{"compound": "Y3AgGa2", "space_group": "#164", "method": "r2SCAN meta-GGA", "mean Bader charge on yttrium atoms [e]": 1.53, "mean Bader charge on silver atoms [e]": -1.36, "mean Bader charge on gallium atoms [e]": -1.61}
{"compound": "Cs3LiMg2Cl8", "space_group": "#164", "method": "r2SCAN+rVV10", "mean Bader charge on cesium atoms [e]": 0.87, "mean Bader charge on lithium atoms [e]": 0.92, "mean Bader charge on magnesium atoms [e]": 1.72, "mean Bader charge on chlorine atoms [e]": -0.87}
{"compound": "Cs3PdF6", "space_group": "#128", "method": "r2SCAN meta-GGA", "mean Bader charge on cesium atoms [e]": 0.92, "mean Bader charge on palladium atoms [e]": 1.59, "mean Bader charge on fluorine atoms [e]": -0.73}
{"compound": "MgAg8", "space_group": "#139", "method": "r2SCAN meta-GGA", "mean Bader charge on magnesium atoms [e]": 1.57, "mean Bader charge on silver atoms [e]": -0.20}
{"compound": "CsSc(SeO3)2", "space_group": "#62", "method": "r2SCAN meta-GGA", "mean Bader charge on cesium atoms [e]": 0.90, "mean Bader charge on scandium atoms [e]": 2.18, "mean Bader charge on selenium atoms [e]": 2.06, "mean Bader charge on oxygen atoms [e]": -1.20}
{"compound": "YMgSb", "space_group": "#139", "method": "r2SCAN+rVV10", "mean Bader charge on yttrium atoms [e]": 1.49, "mean Bader charge on magnesium atoms [e]": 1.03, "mean Bader charge on antimony atoms [e]": -2.52}
{"compound": "PbBi6O12", "space_group": "R-3", "method": "r2SCAN meta-GGA", "mean Bader charge on lead atoms [e]": 2.16, "mean Bader charge on bismuth atoms [e]": 2.03, "mean Bader charge on oxygen atoms [e]": -1.19}
{"compound": "Rb3Mn2Cl9", "space_group": "C2/c", "method": "r2SCAN+U+rVV10", "mean Bader charge on rubidium atoms [e]": 0.88, "mean Bader charge on manganese atoms [e]": 1.59, "mean Bader charge on chlorine atoms [e]": -0.65}
{"compound": "Ti2Pd", "space_group": "#63", "method": "r2SCAN meta-GGA", "mean Bader charge on titanium atoms [e]": 0.62, "mean Bader charge on palladium atoms [e]": -1.24}
{"compound": "Ca2InCl5", "space_group": "#63", "method": "r2SCAN+rVV10", "mean Bader charge on calcium atoms [e]": 1.60, "mean Bader charge on indium atoms [e]": 0.81, "mean Bader charge on chlorine atoms [e]": -0.80}
{"compound": "Eu3TaO6", "space_group": "#148", "method": "r2SCAN meta-GGA", "mean Bader charge on europium atoms [e]": 1.77, "mean Bader charge on tantalum atoms [e]": 2.97, "mean Bader charge on oxygen atoms [e]": -1.38}
{"compound": "MoMnGaC", "space_group": "#186", "method": "r2SCAN meta-GGA", "mean Bader charge on molybdenum atoms [e]": 0.82, "mean Bader charge on manganese atoms [e]": 0.83, "mean Bader charge on gallium atoms [e]": -0.24, "mean Bader charge on carbon atoms [e]": -1.42}
{"compound": "MnPt12In3", "space_group": "#123", "method": "r2SCAN meta-GGA", "mean Bader charge on manganese atoms [e]": 1.13, "mean Bader charge on platinum atoms [e]": -0.38, "mean Bader charge on indium atoms [e]": 1.15}
{"compound": "Sn2TaNbS4", "space_group": "#187", "method": "r2SCAN meta-GGA", "mean Bader charge on tin atoms [e]": 0.42, "mean Bader charge on tantalum atoms [e]": 1.70, "mean Bader charge on niobium atoms [e]": 1.56, "mean Bader charge on sulfur atoms [e]": -1.03}
{"compound": "MoCo2Rh", "space_group": "#40", "method": "r2SCAN meta-GGA", "mean Bader charge on molybdenum atoms [e]": 0.79, "mean Bader charge on cobalt atoms [e]": -0.08, "mean Bader charge on rhodium atoms [e]": -0.63}
{"compound": "Y4FeIn", "space_group": "#15", "method": "r2SCAN meta-GGA", "mean Bader charge on yttrium atoms [e]": 1.13, "mean Bader charge on iron atoms [e]": -2.22, "mean Bader charge on indium atoms [e]": -2.28}
{"compound": "LaRuIrP2", "space_group": "#129", "method": "r2SCAN meta-GGA", "mean Bader charge on lanthanum atoms [e]": 1.59, "mean Bader charge on ruthenium atoms [e]": -0.20, "mean Bader charge on iridium atoms [e]": -0.70, "mean Bader charge on phosphorus atoms [e]": -0.35}
{"compound": "Mg3Rh2Sn2", "space_group": "#166", "method": "r2SCAN meta-GGA", "mean Bader charge on magnesium atoms [e]": 1.56, "mean Bader charge on rhodium atoms [e]": -2.00, "mean Bader charge on tin atoms [e]": -0.34}
{"compound": "La2Rh3ZnGa4", "space_group": "P-4m2", "method": "r2SCAN meta-GGA", "mean Bader charge on lanthanum atoms [e]": 1.58, "mean Bader charge on rhodium atoms [e]": -1.10, "mean Bader charge on zinc atoms [e]": -0.12, "mean Bader charge on gallium atoms [e]": 0.06}
{"compound": "La6CoIr2Pd", "space_group": "#146", "method": "r2SCAN meta-GGA", "mean Bader charge on lanthanum atoms [e]": 1.14, "mean Bader charge on cobalt atoms [e]": -1.48, "mean Bader charge on iridium atoms [e]": -1.96, "mean Bader charge on palladium atoms [e]": -1.45}
{"compound": "BaOsGa3", "space_group": "#221", "method": "r2SCAN meta-GGA", "mean Bader charge on barium atoms [e]": 1.12, "mean Bader charge on osmium atoms [e]": -1.28, "mean Bader charge on gallium atoms [e]": 0.06}
{"compound": "LaRh5P3", "space_group": "#63", "method": "r2SCAN meta-GGA", "mean Bader charge on lanthanum atoms [e]": 1.70, "mean Bader charge on rhodium atoms [e]": -0.21, "mean Bader charge on phosphorus atoms [e]": -0.22}
{"compound": "BaRhPdAs2", "space_group": "#119", "method": "r2SCAN meta-GGA", "mean Bader charge on barium atoms [e]": 1.34, "mean Bader charge on rhodium atoms [e]": -0.27, "mean Bader charge on palladium atoms [e]": -0.26, "mean Bader charge on arsenic atoms [e]": -0.40}
{"compound": "La3Au4Sn2", "space_group": "#12", "method": "r2SCAN meta-GGA", "mean Bader charge on lanthanum atoms [e]": 1.62, "mean Bader charge on gold atoms [e]": -1.04, "mean Bader charge on tin atoms [e]": -0.35}